Simulation summary

We ran PBEsol + transition-state theory with r2SCAN vibrations on NbSi2 [P6222] (0.2 at.% excess Nb) (remark: the same calculation in r2SCAN missed its lab check on diffusion in compounds; a lower path may exist) and found that its Arrhenius activation energy at 300 °C of the net-transport (not tracer) diffusivity of Nb (along c) is 1.61 eV, its log10 of the net-transport (not tracer) diffusivity of Nb in cm²/s at 100 °C (along c) is -27.5, its log10 of the net-transport (not tracer) diffusivity of Nb in cm²/s at 300 °C (along c) is -19.8 and its log10 of the net-transport (not tracer) diffusivity of Nb in cm²/s at 400 °C (along c) is -17.8.